Computed values

According to SevenNet-l3i5 (machine-learned potential), RuCuAl$_4$ [P2$_1$/m, monoclinic] has a formation enthalpy of -0.33 eV per atom.
According to WC, v$_{\mathrm{Sn}}^{0}$ (site 1 of 4) in Sn$_2$SiGe$_3$ [P3m1, trigonal] (36-atom supercell, elemental reference states) (remark: doubtful: it includes the strain energy of another functional's geometry) has a defect formation energy of 1.71 eV.
At the GGA-PBEsol level, a bcc Mo(110) slab (film 4.4 angstroms in thickness) shows a DOS near E$_F$ (about ±0.2 eV) of 1.046 states/eV per atom.
At the r²SCAN level, v$_{\mathrm{Ru}}^{0}$ in B2 TiRu (cell size N$_{atoms}$ = 32) shows a DOS near E$_F$ (about ±0.4 eV) of 0.327 states/eV per atom.
At the PBE+D3(BJ) level, LaBiO2I2 [P4mm] shows a cell volume per atom of 25.1 Å³ per atom.
At the r²SCAN+D4 level, v$_{\mathrm{O}}^{0}$ in alpha-LiAlO$_2$ [R$\bar{3}$m, rhombohedral] (cell size N$_{atoms}$ = 28) shows a computed max. energy gap near E$_F$ of 4.766 eV and a computed energy of the lowest unoccupied state relative to the highest occupied state of 4.766 eV.
At the DFT-LDA level, a SnSiGe$_2$(11$\bar{2}$0) slab [R3m, rhombohedral] (hydrogen-terminated film, 4.1 Å thick) shows an E$_{vac}$ − E$_{CBM}$ of 3.32 eV.
According to GFN1-xTB (tight binding), SiGe$_7$ [P$\bar{4}$3m, cubic] has a v$_t$ (polycrystal) of 2.735 km s⁻¹ and a θ$_D$ from elastic constants of 314.6 K.
According to GGA-PBEsol, v$_{\mathrm{Ru}}^{0}$ in NbRu$_2$Al [Fm$\bar{3}$m, cubic] (cell size N$_{atoms}$ = 32) has a DOS near E$_F$ (about ±0.4 eV) of 0.324 states/eV per atom.
At the r²SCAN level, a diamond-cubic Ge(111) slab (hydrogen-terminated film, 16.4 Å thick) shows an E$_{vac}$ − E$_{CBM}$ of 3.94 eV.
According to GGA-PBE, a NbW(001) slab [P2$_1$/m, monoclinic] (film 21.2 angstroms in thickness) has a workfunction of 3.70 eV.
At the r²SCAN level, a SrCaTe$_2$(110) slab [P4/mmm, tetragonal] (film 12.9 angstroms in thickness) shows an average nearest-neighbor distance ⟨d$_{NN}$⟩ of 3.215 Å, an extent of the slab's atomic coordinates along the surface normal of 10.13 Å and a minimum interatomic distance of 3.116 Å.
At the PBE0@PBE level, zinc-blende GaN shows a computed band gap E$_g$ of 3.65 eV. In experiments on it, the band gap is 3.3 eV (cubic).
According to DFT-LDA, a B1 CdO(110) slab (film 6.8 angstroms in thickness) has a surface formation energy of 1.76 J m⁻². In the lab, CdO (Fm-3m) shows a mean surface energy of 0.5 J/m² (rough surface enthalpy from heat of dissolution of powder, heat of solution calorimetry).
According to HSE06@PBE, an AlGaN$_2$(11$\bar{2}$0) slab [P3m1, trigonal] (film 4.8 angstroms in thickness) has a computed smallest direct gap of 2.724 eV.
According to PBEsol+D3(BJ), an Au$_3$Cd$_2$(001) slab [C2/m, monoclinic] (film 14.2 angstroms in thickness) has a workfunction of 4.47 eV.